Simulation summary

DFT (PBEsol) gives a germanium substitutional on aluminum in AlNi<sub>4</sub>Fe<sub>3</sub> (space group C2/m, #12) (1 in 4) a substitution energy of 0.50 eV.
r2SCAN+SOC predicts that a (110)-oriented surface of CuLa<sub>3</sub> (space group P4/mmm, #123) (12.8 Å film) has a work function of 2.73 eV.
r2SCAN+SOC predicts that an antimony substitutional on tin in SnPt<sub>6</sub>Zr (space group P4/mmm, #123) (1 in 4) has a density of states within about 0.4 eV of the Fermi level of 0.302 states/eV per atom.
DFT (PBEsol) predicts that a thin (10-10)-oriented layer of AlAg<sub>5</sub> (about 9 Å thick ({11-20} on the underlying hexagonal axes), with Li for the outermost Ag) (remark: doubtful) has a density of states within about 0.2 eV of the Fermi level of 0.335 states/eV per atom.
r2SCAN meta-GGA predicts that RbSe<sub>3</sub> (space group P-1, #2) has a volume of 33.6 Å³/atom.
DFT (PBEsol) gives an aluminum substitutional on germanium (14-fold site) in Ru<sub>4</sub>MnGe<sub>3</sub> (space group I4/mmm, #139) (1 in 12) a density of states within about 0.4 eV of the Fermi level of 0.463 states/eV per atom, a spin polarisation near the Fermi level of -0.54 %, a net spin moment of the cell of 0.124 μB and a largest spin moment on one atom of 2.976 μB.
r2SCAN+rVV10 predicts that a neutral cobalt self-interstitial in In<sub>5</sub>CoYb (space group P4/mmm, #123) (28-atom cell) has a spin polarisation near the Fermi level of -3.56 % and a largest spin moment on one atom of 1.662 μB.
r2SCAN+D3(BJ) gives a 2D sheet of PtLi<sub>2</sub>Br<sub>6</sub> (space group P-31m, #162) (2 layers) a theoretical band gap of 2.06 eV.